Computed values

| Crystal | Space group | Functional | Theoretical band gap E_g [eV] |
|---|---|---|---|
| Zr-Ir-Ga compound ZrIrGa5 | P4/mmm, #123 | LDA | 0.00 |